{"formula": "Al4Sb3As", "sg": "P-43m", "case": "interstitial Fe, an ordered alloy", "xc": "hybrid DFT (HSE06)", "closest iron–aluminum distance, charge state +1 [Å]": 2.73, "closest iron–aluminum distance, charge state 0 [Å]": 2.72}